Calculated properties

[RPA@r2SCAN] VNi (P4/mmm): enthalpy of formation = -0.15 eV per atom
[HSE03] HfAu6Ga (P4/mmm): calculated band gap = 0.00 eV
[r²SCAN] Ti₂AlSb₃ (P4̄m2, tetragonal): e-ph resistivity at 300 K (I ∥ ab) = 26.67 μΩ-cm, 300 K lattice-scattering resistivity along c = 153.8 μΩ-cm, λ_e-ph = 0.361, electron mean free path λ (300 K) = 6.424 nm
[optB88-vdW] ZrTa₂Mo (P4/mmm, tetragonal): calculated band gap = 0.00 eV
[LDA] BaAuH₃ (R3m, rhombohedral) (remark: doubtful: the gap is so narrow that the bands may be inverted): m_h* (harmonic average over directions) = 1.213 m₀
[PET-OMat-S (machine-learned potential)] YScAu₂Ge₂ (P3m1, trigonal), -0.8% (0001) biaxial strain (remark: without LO-TO splitting): highest phonon wavenumber at q = 0 (without LO–TO splitting) = 222 cm^-1
[RPA@r2SCAN] ZrTeHI (R3m): enthalpy of formation = -0.98 eV per atom
[TM] full-Heusler Ba₂AuSb, +4.5% (001) biaxial strain: atomic volume = 36.2 Å³ per atom